DFT results

compound  symmetry  case  theory  result
TiCo4Si3  I4/mmm  at 9 GPa  DFT-PBEsol  lattice constant a 3.761 Å; lattice constant c 11.91 Å; density 7.247 g/cm³; mean distance to the nearest neighbour 2.353 Å; mean distance from the Si site to its 14 nearest neighbours 2.544 Å
SrCaW2O8  I-4  -  PET-MAD-S 1.6 (machine-learned potential)  lowest optical phonon at the zone centre (negative if imaginary) 79.66 cm⁻¹
W3Ru2Ni  P4/mmm  -  PET-OMat-S (machine-learned potential)  lowest optical phonon at the zone centre (negative if imaginary) 78.01 cm⁻¹
SrAuSn3  I4mm  -  PET-OMat-S (machine-learned potential)  lowest optical phonon at the zone centre (negative if imaginary) 32.61 cm⁻¹
CaFeTeO6  P312  spins 120° spiral  DFT-HSE06  largest spin moment on one atom 1.964 μB
Sc6Ni2Ga3Sn  I4mm  -  DFT-HSE06  calculated band gap 0.00 eV
Hf3TiCr2Si4  Amm2  +2% uniaxial strain along [100], other dimensions held  DFT-HSE06  calculated band gap 0.00 eV
PbZn2STe2  Imm2  -  evGW0@r2SCAN  calculated band gap 1.35 eV